Within r2SCAN0, ordered Ba0.5Sr1.5TeBr2 in Pm, #6 is found to have a calculated band gap of 4.46 eV.
Within DFT (r2SCAN), AlIn2Te2S2 in Cm, #8 is found to have a density of states within about 0.2 eV of the Fermi level of 0.261 states/eV per atom.
Within DFT (r2SCAN), Ga2Al2NP3 in C2 is found to have a hole mass (harmonic mean over directions) of 0.352 m_e.
Na5AuO2Te in P4/mmm, #123 was studied in DFT (r2SCAN), where its mean electron effective mass equals 0.79 m_e.
Within SCAN, ZrNiGe in Pnma (on the lattice of TiNiGe) is found to have a density of states within about 0.4 eV of the Fermi level of 0.383 states/eV per atom.
Within DFT (r2SCAN), Ti5Pb in Cmmm, #65 is found to have a lowest optical phonon at the zone centre (negative if imaginary) of 115.3 cm⁻¹.
Within DSH, ScSbO4 in P21/c, #14 is found to have a calculated smallest direct gap of 5.312 eV.
Within DFT (PBEsol), CdCuOS in P4/nmm is found to have an elastic constant C33 of 58.17 GPa, an elastic constant C44 of 4.69 GPa and a Poisson's ratio (Hill average) of 0.367.
Within DFT (r2SCAN), La2SeO5 in Aem2, #39 (P = 4 GPa) is found to have a lattice constant a of 10.99 Å, a lattice constant b of 16.36 Å, a lattice constant c of 5.643 Å, a density of 5.720 g/cm³, a mean distance to the nearest neighbour of 1.972 Å and a shortest distance from O to its first shell of neighbours of 1.684 Å.
ordered In0.6Ga0.4P0.8Sb0.2 in Cm, #8 ([100], [010] shear strain component = +2.25%) was studied in hybrid DFT (HSE06), where its calculated smallest direct gap equals 1.166 eV, its energy relative to the unstrained cell equals 1.204 meV/atom and its shear stress equals 0.682 GPa.
Within DFT (r2SCAN), Na4H2O2BrCl in Pm (-3% uniaxial strain along [010]) is found to have a calculated smallest direct gap of 4.221 eV.
Within DFT (PBEsol), Cd3Pt4In in I4/mmm, #139 (remark: without LO-TO splitting) is found to have a highest zone-center phonon frequency of 183 cm-1.
SbO2At in Cmcm, #63 (+1% isotropic strain within the (001) plane) was studied in optB88-vdW (remark: doubtful: it relaxed to a cell whose proportions differ from the given one's by over 8%), where its density of states within about 0.2 eV of the Fermi level equals 0.612 states/eV per atom, its energy relative to the unstrained cell equals 1.198 meV/atom and its mean in-plane stress, positive in tension equals 0.750 GPa.
Within DFT (r2SCAN), V3Cu in Cmmm is found to have a density of states within about 0.2 eV of the Fermi level of 0.890 states/eV per atom, a mean Fermi velocity of 3.384 10⁵ m/s, a shear modulus (Hill average) of 59.84 GPa, a Young's modulus (Hill average) of 162.0 GPa, a Poisson's ratio (Hill average) of 0.353 and a longitudinal speed of sound in a polycrystal of 6.138 km/s.
SnPbGe3Si3 in Pm, #6 (-0.8% isotropic strain within the (001) plane) was studied in DFT (r2SCAN), where its energy relative to the unstrained cell equals 1.523 meV/atom and its mean in-plane stress, positive in tension equals -1.237 GPa.
Within ωB97X, CuAlCOCl4 in P-1, #2 (uniaxially strained by -0.5% along [100]) (remark: doubtful: the cell may not be fully relaxed) is found to have a calculated band gap of 10.82 eV.
LaAgSSe in R-3m, #166 was studied in DFT (r2SCAN), where its mean electron effective mass equals 0.47 m_e.
Within DFT (PBEsol), Sn2SiGe5 in Cm (+3% biaxial strain in the (001) plane) is found to have a lowest optical phonon at the zone centre (negative if imaginary) of 47.71 cm⁻¹.
Rh2Ni3 in Immm, #71 (-1% isotropic strain within the (100) plane) was studied in DFT (PBEsol) (remark: doubtful: two programs disagree under PBEsol), where its net magnetic moment equals 0.00 μB/atom.
Nb3Se in Pm-3n, #223 was studied in HSE03, where its lowest optical phonon at the zone centre (negative if imaginary) equals 112.9 cm⁻¹.
Within DFT (PBEsol), B2PAs in P-4m2, #115 (P = 4 GPa) is found to have a calculated smallest direct gap of 1.200 eV.
Within MS2, Al6P5As in C222 (at 3 GPa) is found to have a calculated band gap of 1.79 eV.
AgAcPH in P4/nmm, #129 was studied in DFT (r2SCAN), where its volume equals 19.1 Å³/atom.
Within DFT (PBEsol), Zr2Ge in I4/mcm is found to have a resistivity times mean free path, ρλ (in the basal plane) of 24.54 10⁻¹⁶ Ω m², a resistivity times mean free path, ρλ (along c) of 12.01 10⁻¹⁶ Ω m², a Poisson's ratio (Hill average) of 0.218, a longitudinal speed of sound in a polycrystal of 5.862 km/s, a transverse speed of sound in a polycrystal of 3.520 km/s and an elastic Debye temperature of 431.2 K.
ZnGa2O4 in Imma, #74 was studied in DFT (PBEsol), where its bulk modulus equals 195 GPa. Experimentally, ZnGa2O4 (spinel, Fd-3m) has a bulk modulus of 233 GPa.
Within DFT (PBEsol), SrThF6 in R-3, #148 is found to have a static dielectric constant of 5.1.
Within MACE-MPA-0 (machine-learned potential), Y3LuB4 in Cm (+0.8% biaxial strain in the (001) plane) is found to have a lowest optical phonon at the zone centre (negative if imaginary) of 80.70 cm⁻¹.
Within HSE03, AlAs in P42/mnm, #136 is found to have a calculated band gap of 1.89 eV. Measurements on AlAs (zinc blende, F-43m) find a band gap of 2.15 eV (300 K, indirect).
NbMo2 in Cmcm, #63 was studied in DFT (PBEsol), where its lowest optical phonon at the zone centre (negative if imaginary) equals 143.4 cm⁻¹.
Ca2RuNiGe2 in P-4m2, #115 was studied in hybrid DFT (HSE06), where its bulk modulus equals 67 GPa.
Within GFN1-xTB (tight binding), ordered Ga0.5Al0.5P in R3m, #160 (-0.75% isotropic strain within the (0001) plane) (remark: without LO-TO splitting) is found to have a highest zone-center phonon frequency of 381 cm-1.
Within DFT (r2SCAN), Ag2H6N2IBr in Pm, #6 (remark: doubtful) is found to have a hole mass (harmonic mean over directions) of 1.814 m_e.